DFT results

Task: estimate the ωB97M-V/SMD//B3LYP-D4 result for the H$_{3}$PO$_{4}$-induced splitting of the Si–N bond in a water-solvated silicon nitride cluster (SiF$_{3}$-NHSi(NH$_{2}$)$_{3}$) (3 further explicit waters, etchant at 1 mol/L, associative path) (remark: this method missed its lab check).
Answer: electronic energy ΔE of the product complex referenced to the free reactants -144.0 kJ mol⁻¹

Q: What does ωB97M-V/SMD//B3LYP-D4 give for Si-O bond breaking by F⁻(aq) in SiO$_{2}$ modeled as a SiF$_{3}$-OSi(OH)$_{3}$ cluster (1 further explicit water, etchant at 1 mol/L, associative path) (remark: this method missed its lab check; with so few waters the separated reactants lie too high, so the etchant seems too reactive)?
A: The electronic energy ΔE of the product complex referenced to the free reactants is -127.1 kJ mol⁻¹.

Q: What does ωB97M-V/SMD//B3LYP-D4 give for the aqueous-phase hydrolysis of the Si-O linkage by water in the SiF$_{3}$-OSi(OH)F$_{2}$ cluster representing SiO$_{2}$ (3 further explicit waters, in pure water, associative path) (remark: this method missed its lab check)?
A: The electronic energy ΔE of the product complex referenced to the free reactants is -48.5 kJ mol⁻¹.

Q: What does ωB97M-V/SMD//B3LYP-D4 give for the H$_{3}$PO$_{4}$-facilitated splitting of the Si–N linkage of Si(OH)$_{3}$-NHSiF$_{3}$ (a molecular model of silicon nitride) by water in aqueous media (3 further explicit waters, etchant at 1 mol/L, associative path) (remark: this method missed its lab check)?
A: The electronic energy ΔE of the product complex referenced to the free reactants is -79.9 kJ mol⁻¹.

Q: What does ωB97M-V/SMD//B3LYP-D4 give for the aqueous cleavage of the Si-N bond of Si(OH)3-NHSi(NH2)3 (a cluster model of silicon nitride) by F⁻ (3 further explicit waters, etchant at 1 mol/L, associative path) (remark: this method missed its lab check)?
A: The electronic energy ΔE of the product complex referenced to the free reactants is -72.0 kJ mol⁻¹.